Simulation summary

Formula; System; Functional; Remark; Result
GaN, layered hexagonal, buckling suppressed by constraint, B dopant on 8.33% of cation sites; εxx = εyy = +1% referred to the wurtzite phase's (0001) plane, one SQS realization, Ga44B4N48; DFT (LDA); not checked against measurements; "lattice constant a 3.132 Å; lattice constant c 5.043 Å"
polar orthorhombic (Pca21) ZrO2 with Ge on 6.25% of the cation sites, with the dopants filling adjacent cation planes in turn, normal to the polar phase's c axis; stress-free, Zr30Ge2O64 cell; DFT (LDA); not checked against measurements; "lattice constant a 5.226 Å; lattice constant b 5.002 Å; lattice constant c 5.021 Å"